First-principles data

Calculations on Sn4As3 (space group R-3m) (r2SCAN structure) with r²SCAN+SOC + Boltzmann transport with a constant mean free path (remark: not checked against measurements; without dispersion, so weakly bound layers or chains may lie too far apart) yield an orbital MR (B ⊥ I, Bλ = 100 T nm, three-axis average) of 4.7 %, an orbital MR (B ⊥ I, Bλ = 1000 T nm, three-axis average) of 96 %, a relative resistivity change from orbital motion in a longitudinal magnetic field, averaged over three axes at Bℓ = 100 T nm of 2.5 % and a relative resistivity change from orbital motion in a longitudinal magnetic field, averaged over three axes at Bℓ = 1000 T nm of 48 %. With r²SCAN+SOC + Boltzmann transport with a constant mean free path, we obtain for tetragonal SrAu2Ge2 (space group I4/mmm, #139) (cell and coordinates from the r²SCAN meta-GGA) (remark: not checked against measurements) an orbital MR (B ⊥ I, Bλ = 100 T nm, three-axis average) of 0.94 %, an orbital MR (B ⊥ I, Bλ = 1000 T nm, three-axis average) of 26 %, a relative resistivity change from orbital motion in a longitudinal magnetic field, averaged over three axes at Bℓ = 100 T nm of 0.20 % and a relative resistivity change from orbital motion in a longitudinal magnetic field, averaged over three axes at Bℓ = 1000 T nm of 7.1 %. With r²SCAN+SOC + Boltzmann transport with a constant mean free path, we obtain for orthorhombic YPt2Si (space group Pnma, #62) (crystal structure from r²SCAN, lattice constants ordered c < b < a) (remark: not checked against measurements) an orbital MR (B ⊥ I, Bλ = 100 T nm, three-axis average) of 1.9 %, an orbital MR (B ⊥ I, Bλ = 1000 T nm, three-axis average) of 60 %, a relative resistivity change from orbital motion in a longitudinal magnetic field, averaged over three axes at Bℓ = 100 T nm of 0.71 % and a relative resistivity change from orbital motion in a longitudinal magnetic field, averaged over three axes at Bℓ = 1000 T nm of 18 %. Calculations on SrAg4Sb2 (space group R-3m) (r2SCAN structure) with HSE06 + Boltzmann transport with a constant mean free path (remark: not checked against measurements) yield an orbital MR (B ⊥ I, Bλ = 100 T nm, three-axis average) of 1.9 %, an orbital MR (B ⊥ I, Bλ = 1000 T nm, three-axis average) of 78 %, a relative resistivity change from orbital motion in a longitudinal magnetic field, averaged over three axes at Bℓ = 100 T nm of 0.66 % and a relative resistivity change from orbital motion in a longitudinal magnetic field, averaged over three axes at Bℓ = 1000 T nm of 19 %. Calculations on hexagonal YPt2Sn (space group P6_3/mmc, #194) (cell and coordinates from the r²SCAN meta-GGA) with r²SCAN + Boltzmann transport with a constant mean free path (remark: not checked against measurements) yield an orbital MR (B ⊥ I, Bλ = 100 T nm, three-axis average) of 1.3 %, an orbital MR (B ⊥ I, Bλ = 1000 T nm, three-axis average) of 34 %, a relative resistivity change from orbital motion in a longitudinal magnetic field, averaged over three axes at Bℓ = 100 T nm of 0.93 % and a relative resistivity change from orbital motion in a longitudinal magnetic field, averaged over three axes at Bℓ = 1000 T nm of 25 %. Calculations on NiP3 (space group Im-3) (r2SCAN structure) with HSE06 + Boltzmann transport with a constant mean free path (remark: not checked against measurements) yield an orbital MR (B ⊥ I, Bλ = 100 T nm, three-axis average) of 3.4 %, an orbital MR (B ⊥ I, Bλ = 1000 T nm, three-axis average) of 76 %, a relative resistivity change from orbital motion in a longitudinal magnetic field, averaged over three axes at Bℓ = 100 T nm of 1.3 % and a relative resistivity change from orbital motion in a longitudinal magnetic field, averaged over three axes at Bℓ = 1000 T nm of 23 %. Calculations on CaF2-type cobalt disilicide (cell and coordinates from the r²SCAN meta-GGA) with HSE06 + Boltzmann transport with a constant mean free path (remark: not checked against measurements) yield an orbital MR (B ⊥ I, Bλ = 100 T nm, three-axis average) of 0.17 %, an orbital MR (B ⊥ I, Bλ = 1000 T nm, three-axis average) of 6.6 %, a relative resistivity change from orbital motion in a longitudinal magnetic field, averaged over three axes at Bℓ = 100 T nm of 0.13 % and a relative resistivity change from orbital motion in a longitudinal magnetic field, averaged over three axes at Bℓ = 1000 T nm of 4.6 %. With r²SCAN + Boltzmann transport with a constant mean free path, we obtain for Ca5Ag3 (space group I4/mcm) (r2SCAN structure) (remark: not checked against measurements) an orbital MR (B ⊥ I, Bλ = 100 T nm, three-axis average) of 8.0 %, an orbital MR (B ⊥ I, Bλ = 1000 T nm, three-axis average) of 130 %, a relative resistivity change from orbital motion in a longitudinal magnetic field, averaged over three axes at Bℓ = 100 T nm of 4.9 % and a relative resistivity change from orbital motion in a longitudinal magnetic field, averaged over three axes at Bℓ = 1000 T nm of 54 %. Calculations on α-ThSi2-type lanthanum disilicide (space group I4_1/amd, #141) (cell and coordinates from the r²SCAN meta-GGA) with r²SCAN + Boltzmann transport with a constant mean free path (remark: not checked against measurements) yield an orbital MR (B ⊥ I, Bλ = 100 T nm, three-axis average) of 2.1 %, an orbital MR (B ⊥ I, Bλ = 1000 T nm, three-axis average) of 41 %, a relative resistivity change from orbital motion in a longitudinal magnetic field, averaged over three axes at Bℓ = 100 T nm of 1.3 % and a relative resistivity change from orbital motion in a longitudinal magnetic field, averaged over three axes at Bℓ = 1000 T nm of 25 %. Calculations on CsCl-type MgAu (cell and coordinates from the r²SCAN meta-GGA) with r²SCAN + Boltzmann transport with a constant mean free path (remark: not checked against measurements) yield an orbital MR (B ⊥ I, Bλ = 100 T nm, three-axis average) of 0.55 %, an orbital MR (B ⊥ I, Bλ = 1000 T nm, three-axis average) of 19 %, a relative resistivity change from orbital motion in a longitudinal magnetic field, averaged over three axes at Bℓ = 100 T nm of 0.16 % and a relative resistivity change from orbital motion in a longitudinal magnetic field, averaged over three axes at Bℓ = 1000 T nm of 5.6 %. With LAK + Boltzmann transport with a constant mean free path, we obtain for orthorhombic Lu3Pd2Ga9 (space group Immm, #71) (crystal structure from r²SCAN, cell edges a, b, c in order of increasing length) (remark: not checked against measurements) an orbital MR (B ⊥ I, Bλ = 100 T nm, three-axis average) of 3.6 %, an orbital MR (B ⊥ I, Bλ = 1000 T nm, three-axis average) of 81 %, a relative resistivity change from orbital motion in a longitudinal magnetic field, averaged over three axes at Bℓ = 100 T nm of 1.4 % and a relative resistivity change from orbital motion in a longitudinal magnetic field, averaged over three axes at Bℓ = 1000 T nm of 19 %. Calculations on tetragonal SrPt2As2 (space group P4/nmm, #129) (cell and coordinates from the r²SCAN meta-GGA) with HSE06 + Boltzmann transport with a constant mean free path (remark: not checked against measurements) yield an orbital MR (B ⊥ I, Bλ = 100 T nm, three-axis average) of 2.3 %, an orbital MR (B ⊥ I, Bλ = 1000 T nm, three-axis average) of 51 %, a relative resistivity change from orbital motion in a longitudinal magnetic field, averaged over three axes at Bℓ = 100 T nm of 1.2 % and a relative resistivity change from orbital motion in a longitudinal magnetic field, averaged over three axes at Bℓ = 1000 T nm of 15 %.